Calculations on the (001) surface of ZrV2N (space group P4/nmm) with RPBE yield an adsorption energy of N by RPBE of 1.36 eV.
With RPBE, we obtain for the (11-21) facet of TiCrAs (space group P-62m) an adsorption energy of N by RPBE of -1.74 eV.
Calculations on the (111) facet of Sc5Ge2 (space group C2/c) with RPBE yield an adsorption energy of N by RPBE of -2.70 eV.
Calculations on the (111) facet of MnIr7 (space group Fm-3m) with RPBE yield an adsorption energy of N by RPBE of -0.07 eV.
Calculations on the (001) facet of DyTiSi (space group P4/nmm) with RPBE yield an adsorption energy of N by RPBE of -0.94 eV.
With RPBE, we obtain for the (100) facet of Ca19Ag8N7 (space group Fm-3m) an adsorption energy of N by RPBE of 0.07 eV.
With RPBE, we obtain for the (101) surface of ScRhSb (space group Pnma) (slab: large) an adsorption energy of N by RPBE of -0.17 eV, an adsorption energy of O by RPBE of -1.28 eV and an adsorption energy of N less that of O by RPBE of 1.11 eV.
Calculations on the (100) facet of Sr3InO (space group Pm-3m) with RPBE yield an adsorption energy of N by RPBE of -0.45 eV.
Calculations on the (0001) facet of Fe4CoGe2 (space group R-3m) with RPBE yield an adsorption energy of N by RPBE of 0.71 eV.
Calculations on the (11-22) facet of NiAs-type CuSn (space group P6_3/mmc) with RPBE yield an adsorption energy of N by RPBE of 1.31 eV.
With RPBE, we obtain for the (0001) surface of Mn3Al10 (space group P63/mmc) an adsorption energy of N by RPBE of -1.60 eV.
With RPBE, we obtain for Zr5InPb3 (space group P63/mcm) (remark: −2.53 eV on another face) an adsorption energy of N by RPBE of -2.25 eV.